DFT results

1. ordered Cd<sub>0.125</sub>Zn<sub>0.875</sub>Se in F-43m: HSE06 E-modulus 69.8 GPa, modulus of rigidity (G) 27 GPa, bulk modulus (K) 60 GPa
2. V<sub>3</sub>Co<sub>20</sub>B<sub>6</sub> in Fm-3m: r2SCAN net magnetic moment μ 0.7 μB/atom
3. Pd<sub>2</sub>Au<sub>5</sub> in C2/c: r2SCAN formation energy from the elements -0.1 eV atom⁻¹
4. strontium lutetium oxide (SrLu<sub>2</sub>O<sub>4</sub>) in Pnma: r2SCAN net magnetic moment μ 0.0 μB/atom
5. ordered Hg<sub>0.4</sub>Cd<sub>0.4</sub>Zn<sub>0.2</sub>Te (11-4) in Cm: r2SCAN+rVV10 surface energy 0.3 J m-2
6. barium fluosilicate (BaSiF<sub>6</sub>) in R-3m: HSE06 computed lowest direct bandgap 10.16 eV, computed E<sub>g</sub>^SOC 10.17 eV
7. MgNi<sub>6</sub>As<sub>4</sub> (10-11) in P-6m2, spin-unpolarized: r2SCAN surface energy 0.9 J m-2
8. Fe<sub>8</sub>Al<sub>3</sub> in R-3m: r2SCAN formation energy from the elements -0.2 eV atom⁻¹
9. RbBiSe2 in R-3m: HSE06 computed bandgap energy 1.7 eV
10. monoclinic Co2NaS4 in Pm: r2SCAN ρ<sub>calc</sub> 3.52 g/cm³, formation energy ΔE<sub>cp</sub> relative to the most competing phases 53 meV/atom, cohesive energy of the solid 3.81 eV atom⁻¹, Fermi-level density of states 0.67 per eV per atom
11. K<sub>4</sub>P<sub>2</sub>O<sub>6</sub>·4H<sub>2</sub>O in Cc: r2SCAN+rVV10 computed bandgap energy 5.1 eV
12. K2MgH4 in I4/mmm: r2SCAN modulus of rigidity (G) 19 GPa, E-modulus 45 GPa
13. Mg<sub>2</sub>O(OH)<sub>2</sub> in P-3m1: r2SCAN+rVV10 computed bandgap energy 4.7 eV
14. Ca6SnO8 in Fm-3m, no spin: r2SCAN+rVV10 ρ<sub>calc</sub> 3.78 g/cm³, cohesive energy of the solid 5.67 eV atom⁻¹
15. manganese(III) arsenate (MnAsO<sub>4</sub>) in P2<sub>1</sub>/c: r2SCAN+U highest magnetic moment on any atom 3.32 μ_B, magnetic polarization J 0.65 T, energetic preference for ferromagnetism over the lowest-lying alternative ordering 3 meV per magnetic atom
16. TiIrZn in P-3m1: r2SCAN B<sub>0</sub> 194 GPa
17. Fe<sub>5</sub>Ga<sub>2</sub>Si in C2/m, double counting: fixed, bands: r2scan, kelvin: 600: r2SCAN+DMFT at 600 K with a fixed double counting, paramagnetic E<sub>g</sub> (DMFT, paramagnetic) 0.0 eV, largest screened local moment along one axis from paramagnetic DMFT 2.08 μ_B, largest instantaneous local magnetic moment along one axis from DMFT 2.47 μ_B
18. Cs<sub>2</sub>Se<sub>3</sub> in Cmc2<sub>1</sub>: r2SCAN+rVV10 net magnetic moment μ 0.0 μB/atom
19. Li<sub>6</sub>NBr<sub>3</sub> in P2<sub>1</sub>/c: HSE06 computed bandgap energy 3.5 eV
20. LaFe9Si4 in I4/mcm: r2SCAN computed bandgap energy 0.0 eV
21. Heusler ScPd2Sn in Fm-3m: r2SCAN+rVV10 modulus of rigidity (G) 39 GPa, E-modulus 108 GPa
22. barium cobalt orthosilicate (BaCoSiO<sub>4</sub>) in P6<sub>3</sub>: HSE06+D3 computed bandgap energy 4.5 eV
23. ScTi5N6 in C2/m: r2SCAN ρ<sub>calc</sub> 5.23 g/cm³, formation energy ΔE<sub>cp</sub> relative to the most competing phases 9 meV/atom, cohesive energy of the solid 6.66 eV atom⁻¹, Fermi-level density of states 0.36 per eV per atom
24. BiFeO4 in I41md, transition: Néel: HSE06 fit to orders, Monte Carlo T_N from exchange constants fitted to HSE06 energies of spin configurations 169 K